With r²SCAN, we obtain for WTa4Si3 (space group I4/mcm, No. 140) a D_calc of 13.33 g/cm^3, a cohesive energy (E_coh) of 7.29 eV atom⁻¹ and a DOS at E_F of 0.60 per eV per atom.
Calculations on CoZr2Sb2 (space group Pn-3m, No. 224) with r²SCAN yield a D_calc of 7.42 g/cm^3, an E_hull (compound itself excluded from the hull) of 99 meV/atom, a cohesive energy (E_coh) of 4.79 eV atom⁻¹ and a DOS at E_F of 0.29 per eV per atom.